Simulation summary

BaPdCdGa (R3m), -2% uniaxial strain along [0001] by r2SCAN+SOC -> electronic density of states near the Fermi level (within about 0.2 eV) 0.580 states/eV per atom, ⟨vF⟩ 4.943 10⁵ m/s, strain energy 1.484 meV atom⁻¹, tension-positive uniaxial stress -0.873 GPa
tetragonal NbIrCo₂ (P4/mmm), -1.6% equibiaxial strain in (110) by hybrid DFT (HSE06) -> electronic density of states near the Fermi level (within about 0.2 eV) 0.311 states/eV per atom, ⟨vF⟩ 5.453 10⁵ m/s, strain energy 12.85 meV atom⁻¹, average of the two in-plane principal stresses (tension taken as positive) -10.37 GPa
trigonal Co₂In₃ (P3̄m1) by DFT (PBEsol) -> electronic density of states near the Fermi level (within about 0.2 eV) 0.935 states/eV per atom, spin polarisation of the electronic states near the Fermi level -23.55 %, maximum atom-resolved spin moment 0.351 Bohr magnetons
tetragonal Mn₂Fe₂Ni (I4mm), ε_[001] = +0.5%, uniaxial by hybrid DFT (HSE06) -> electronic density of states near the Fermi level (within about 0.2 eV) 0.396 states/eV per atom, spin polarisation of the electronic states near the Fermi level -38.26 %, maximum atom-resolved spin moment 4.247 Bohr magnetons, tension-positive uniaxial stress 0.735 GPa
Mo3In (Pm-3n) by DFT (PBEsol) -> electronic density of states near the Fermi level (within about 0.2 eV) 0.525 states/eV per atom, Hill shear modulus 101.7 GPa, Hill-averaged Young's modulus 265.5 GPa, single-crystal elastic constant C11 412.5 GPa, single-crystal elastic constant C12 135.3 GPa, single-crystal elastic constant C44 82.50 GPa
trigonal Si₂GeSn (P3m1), -3% biaxial (101̄0) strain at constant perpendicular cell length by DFT (r2SCAN) -> electronic density of states near the Fermi level (within about 0.2 eV) 0.100 states/eV per atom, strain energy 26.93 meV atom⁻¹, average of the two in-plane principal stresses (tension taken as positive) -6.209 GPa
tetragonal SrHg₃Ga (I4mm), ε_[100] = -0.75%, uniaxial by hybrid DFT (HSE06) -> electronic density of states near the Fermi level (within about 0.2 eV) 0.368 states/eV per atom, strain energy 0.268 meV atom⁻¹, tension-positive uniaxial stress -0.462 GPa
monoclinic CuSn (P2₁/m) by DFT (PBEsol) -> electronic density of states near the Fermi level (within about 0.2 eV) 0.334 states/eV per atom, ⟨vF⟩ 10.95 10⁵ m/s
tetragonal V₂Co (I4/mcm), same cell size and shape as Ta₂Co by HSE03 -> electronic density of states near the Fermi level (within about 0.2 eV) 1.058 states/eV per atom
tetragonal MgTiAgIn (P4mm) by LAK -> electronic density of states near the Fermi level (within about 0.2 eV) 0.633 states/eV per atom, ⟨vF⟩ 4.041 10⁵ m/s
rock-salt ZnTe (Fm-3m) by DFT (LDA) -> electronic density of states near the Fermi level (within about 0.2 eV) 0.490 states/eV per atom, ⟨vF⟩ 7.109 10⁵ m/s, energy difference ΔE with respect to the zincblende phase 247.3 meV atom⁻¹
CrGe4 (Im-3m) by hybrid DFT (HSE06) -> electronic density of states near the Fermi level (within about 0.2 eV) 0.401 states/eV per atom, spin polarisation of the electronic states near the Fermi level 39.85 %, Hill shear modulus 41.08 GPa, Hill-averaged Young's modulus 102.8 GPa, single-crystal elastic constant C11 114.0 GPa, single-crystal elastic constant C12 46.19 GPa
tetragonal La₃RuZn₂ (P4/mmm) by AM05 -> electronic density of states near the Fermi level (within about 0.2 eV) 1.115 states/eV per atom
Pb4CGe3 (P3m1) by hybrid DFT (HSE06) -> electronic density of states near the Fermi level (within about 0.2 eV) 0.240 states/eV per atom
hexagonal SrPdIn (P6̄m2) by WC -> electronic density of states near the Fermi level (within about 0.2 eV) 0.662 states/eV per atom, ⟨vF⟩ 5.600 10⁵ m/s
tetragonal SrAu₂Te₂ (I4/mmm) by WC -> electronic density of states near the Fermi level (within about 0.2 eV) 0.177 states/eV per atom
rhombohedral BaYTe₂ (R3̄m) by DFT (r2SCAN) -> electronic density of states near the Fermi level (within about 0.2 eV) 0.458 states/eV per atom, ⟨vF⟩ 5.711 10⁵ m/s, unscreened plasma energy averaged over polarisation directions 3.762 eV, in-plane Drude plasma frequency 3.904 eV, bare c-axis plasma frequency ωp,c 3.462 eV, ρ × λ (directional average) 22.67 10⁻¹⁶ Ω m²
trigonal LaScNi₂Ga₂ (P3̄m1) by WC -> electronic density of states near the Fermi level (within about 0.2 eV) 0.887 states/eV per atom
rhombohedral CGe₂Si₂ (R3m) by DFT (PBEsol) -> electronic density of states near the Fermi level (within about 0.2 eV) 0.168 states/eV per atom, Hill shear modulus 45.82 GPa, Hill-averaged Young's modulus 117.6 GPa, single-crystal elastic constant C11 124.9 GPa, single-crystal elastic constant C12 45.52 GPa, single-crystal elastic constant C13 71.01 GPa
Cu3Sn (I4/mmm) by r2SCAN+rVV10 -> electronic density of states near the Fermi level (within about 0.2 eV) 0.218 states/eV per atom
cubic Fe₇Mn (Im3̄m) by DFT (PBEsol) -> electronic density of states near the Fermi level (within about 0.2 eV) 1.105 states/eV per atom, spin polarisation of the electronic states near the Fermi level 48.84 %, Hill shear modulus 105.7 GPa, Hill-averaged Young's modulus 276.5 GPa, single-crystal elastic constant C11 324.6 GPa, single-crystal elastic constant C12 196.9 GPa
Au2Si (Fm-3m) by hybrid DFT (HSE06) -> electronic density of states near the Fermi level (within about 0.2 eV) 0.309 states/eV per atom, ⟨vF⟩ 13.65 10⁵ m/s
rhombohedral Ta₂V₃Cr (R3̄m) by SCAN+rVV10 -> electronic density of states near the Fermi level (within about 0.2 eV) 0.673 states/eV per atom
trigonal HfCrC (P3m1) by DFT (r2SCAN) -> electronic density of states near the Fermi level (within about 0.2 eV) 0.424 states/eV per atom, ⟨vF⟩ 2.974 10⁵ m/s, spin polarisation of the electronic states near the Fermi level -36.66 %, maximum atom-resolved spin moment 1.988 Bohr magnetons